Simulation summary

At the detailed balance with unit sticking on rev-vdW-DF2 level, the SiH₃OCH(CH₂N(CH₃)₂)(CH₃) fragment on Ni–Si-terminated NiSi (111) (remark: this method missed its lab check on binding energies; some starts fell apart, so it may be short-lived) shows a log10 of the desorption rate constant in s⁻¹ (200 °C) of 6.7, a log10 of the desorption rate constant in s⁻¹ (300 °C) of 8.7 and a log10 of the desorption rate constant in s⁻¹ (400 °C) of 10.0.
According to HSE06 (partly with r2SCAN force constants) + T-matrix and Boltzmann transport, zinc on a lattice site in diamond (C) (1E20 defects/cc, defect charge -2, free-carrier scattering off) (remark: the same calculation in r2SCAN missed its lab check on dopants that give free carriers; from a small supercell, whose images affect the defect strongly) has a lattice thermal conductivity at 300 K (with only the defect's mass change) of 694 W/(m K) and a lattice thermal conductivity at 300 K (with only the defect's force-constant change) of 1090 W/(m K).
At the r2SCAN + transition-state theory level, interstitial H in amorphous Ga2O3 (mean over sites) (remark: a learned potential made the glass; not checked against measurements) shows a log10 of the lowest-barrier hop's rate per second (charge -1, from H on metal to a hydroxyl, at 100 °C) of -3.2, a log10 of the lowest-barrier hop's rate per second (charge -1, from H on metal to a hydroxyl, at 250 °C) of 1.5 and a log10 of the lowest-barrier hop's rate per second (charge -1, from H on metal to a hydroxyl, at 400 °C) of 4.2.
At the transition-state theory on rev-vdW-DF2//r2SCAN+rVV10 level, the reaction MoCl5 → MoCl4* + Cl* at a full inhibitor layer of bis(dimethylamino)dimethylsilane (bound by SiMe2(NMe2)2 → SiC6H17N2* + ½ H2; 1.9 per nm²), less one molecule per cell, on bare Ru(0001) surface (1.57 nm² slab cell, gas phase at 10 Pa) (remark: not checked against measurements; the product can fall back, so it assumes a further step that takes 1 s; with estimated vibrations) shows a log10 of the net rate per site in s⁻¹, ignoring competing reactions (250 °C) of 2.1, a log10 of the net rate per site in s⁻¹, ignoring competing reactions (400 °C) of 1.8 and a log10 of the net rate per site in s⁻¹, ignoring competing reactions (550 °C) of 1.6.
At the HSE06 + transition-state theory with a kT/h prefactor level, a Si dangling bond (backed by two O and one Si) near the interface of SiO2 on Si(111) (1.4 Å into the amorphous SiO2 from interface 1, total charge +1, reaction: Si-H + H on an anion → bare Si + H2) (remark: one path at one site in one model; this method missed its lab check) shows a log10 of the zero-point-corrected reverse rate per second (at 125 °C) of 6.3 and a log10 of the zero-point-corrected reverse rate per second (at 400 °C) of 9.2.
At the transition-state theory on optB88-vdW//r2SCAN+rVV10 level, the reaction O-H* + Ru(tmm)(CO)3 → O-Ru(CO)3(tmm·H)* (Ru(tmm)(CO)3 = tricarbonyl(trimethylenemethane)ruthenium) at a full inhibitor layer of pivalic acid (bound by tBuCOOH + OH* → C5H9O2* + H2O; 2.8 per nm²), less one molecule per cell, on amorphous SiO₂ surface with an OH density of 4.1 nm⁻² (1.45 nm² slab cell, gas phase at 10 Pa) (remark: not checked against measurements; an unconfirmed saddle; one patch of a glass that a learned potential made; the product can fall back, so it assumes a further step that takes 1 s; the slab has a lower form; with estimated vibrations) shows a log10 of the net rate per site in s⁻¹, ignoring competing reactions (150 °C) of -8.7, a log10 of the net rate per site in s⁻¹, ignoring competing reactions (250 °C) of -8.3 and a log10 of the net rate per site in s⁻¹, ignoring competing reactions (350 °C) of -9.2.
According to DFT (r2SCAN), the F-H pair (F off-centre on a vacant Al site and interstitial H) in Al (space group Fm-3m) (108-site supercell, 2.56 Å apart, sharing no host neighbours, F beside 3 Al, H beside 3 Al) has a change in the relaxation volume on pairing of -1.8 Å³, a largest displacement of a host atom of 0.18 Å, a Bader charge of F of -1.04 e, a shortest F-Al distance of 1.95 Å, a displacement of F off the lattice site of 1.56 Å and a Bader charge of H of -0.97 e.
According to DFT (LDA), a superlattice built from repeated rutile TiO₂/HfO₂ (110) bilayers (3 and 1 cation planes in turn, stress-free, space group Pm, the ideal rutile cell's axes a ≤ b, single domain at 0 K and fixed strain) (remark: the same calculation in r2SCAN+rVV10 missed its lab check; the rutile cell can't hold a distortion that may lower it; the cell is polar, so this may be a frozen ferroelectric's response; its symmetry isn't settled; undoped rutile TiO2 comes out much too soft) has a permittivity between fields of ±1 MV/cm (normal to the layers) of 93.8, a polarization induced by 1 MV/cm (normal to the layers) of 8.22 μC/cm² and an energy density stored at 1 MV/cm (normal to the layers) of 4.00 J/cm³.